crystal	space group	theory	result
SrCaRhZn	R3m	r2SCAN+rVV10	⟨q_Bader⟩(Sr) 1.10 e; ⟨q_Bader⟩(Ca) 0.96 e; ⟨q_Bader⟩(Rh) -1.69 e; ⟨q_Bader⟩(Zn) -0.37 e
TlAgBaCl₆	P312	r2SCAN+rVV10	⟨q_Bader⟩(Tl) 1.42 e; ⟨q_Bader⟩(Ag) 0.64 e; ⟨q_Bader⟩(Ba) 1.65 e; ⟨q_Bader⟩(Cl) -0.62 e
SrRhGe₃	I4mm	r2SCAN	⟨q_Bader⟩(Sr) 1.39 e; ⟨q_Bader⟩(Rh) -0.87 e; ⟨q_Bader⟩(Ge) -0.17 e
AuTeCl	P2₁/c	r2SCAN+rVV10	⟨q_Bader⟩(Au) 0.05 e; ⟨q_Bader⟩(Te) 0.46 e; ⟨q_Bader⟩(Cl) -0.51 e